At the MACE-MPA-0 (machine-learned potential) level, Pb2ZrTiO6 (Pmm2) (-0.5% biaxial strain in the (001) plane) (remark: doubtful: it relaxed to a cell whose proportions differ from the given one's by over 8%) shows an atomic volume of 15 Å3/atom.
According to PET-OMat-S (machine-learned potential), Al3In (I4/mmm) ((001)-plane biaxial strain: -2%) (remark: without LO-TO splitting) has a maximum zone-center phonon frequency (no LO-TO splitting) of 231 cm-1.
At the DFT-PBE level, TiTaVSi6 (P2) shows a DOS within ~0.2 eV of EF of 0.293 states/eV per atom.
According to DFT-PBE, HfSi2O6 (C222) (shear strain of +4.5% between the [001] and [100] directions) has an effective mass of electrons of 0.58 m_e.